Calculated properties

Q: What does PBEsol + non-self-consistent spin-orbit coupling on rescaled r2SCAN geometries give for Ru (P6<sub>3</sub>/mmc, #194) (remark: not checked against measurements)?
A: The bulk ballistic conductance per area at 300 K (along [2-1-10]) is 1.46 ×10¹⁵ S/m².

Q: What does RPBE on rescaled r2SCAN geometries give for Ta (Im-3m) (remark: not checked against measurements)?
A: The bulk ballistic conductance per area at 300 K (along [100]) is 1.74 ×10¹⁵ S/m².

Task: estimate the PBEsol on rescaled r2SCAN geometries result for Mo<sub>3</sub>Si (Pm-3n, #223) (remark: not checked against measurements).
Answer: bulk ballistic conductance per area at 300 K (along [001]) 0.810 ×10¹⁵ S/m²

Task: estimate the RPBE on rescaled r2SCAN geometries result for NiSi (Pnma) (remark: not checked against measurements).
Answer: bulk ballistic conductance per area at 300 K (along [100]) 0.637 ×10¹⁵ S/m²

Task: estimate the RPBE on rescaled PBEsol geometries result for CoAl (Pm-3m) (remark: not checked against measurements).
Answer: bulk ballistic conductance per area at 300 K (along [110]) 0.419 ×10¹⁵ S/m²

Q: What does PBEsol + non-self-consistent spin-orbit coupling on rescaled r2SCAN geometries give for IrAl (Pm-3m, #221) (remark: not checked against measurements)?
A: The bulk ballistic conductance per area at 300 K (along [1-21]) is 0.311 ×10¹⁵ S/m².

Q: What does PBEsol on rescaled r2SCAN geometries give for Al<sub>3</sub>Ti (I4/mmm, #139) (Strukturbericht D0_22) (remark: not checked against measurements)?
A: The bulk ballistic conductance per area at 300 K (along [11-1]) is 0.514 ×10¹⁵ S/m².

Task: estimate the RPBE on rescaled r2SCAN geometries result for TaAs (I4<sub>1</sub>md, #109) (remark: not checked against measurements).
Answer: bulk ballistic conductance per area at 300 K (along [110]) 0.0436 ×10¹⁵ S/m²

Q: What does PBEsol on rescaled r2SCAN geometries give for NbP (I4<sub>1</sub>md, #109) (remark: not checked against measurements)?
A: The bulk ballistic conductance per area at 300 K (along [001]) is 0.0268 ×10¹⁵ S/m².

Q: What does PBEsol on rescaled r2SCAN geometries give for Cu (Fm-3m, #225) (remark: not checked against measurements)?
A: The bulk ballistic conductance per area at 300 K (along [1-21]) is 1.14 ×10¹⁵ S/m².

Task: estimate the PBEsol + non-self-consistent spin-orbit coupling on rescaled r2SCAN geometries result for Ag (Fm-3m, #225) (remark: not checked against measurements).
Answer: bulk ballistic conductance per area at 300 K (along [110]) 0.925 ×10¹⁵ S/m²

Q: What does r2SCAN on rescaled PBEsol geometries give for Co (P63/mmc) (remark: not checked against measurements)?
A: The bulk ballistic conductance per area at 300 K (along [0001]) is 1.37 ×10¹⁵ S/m².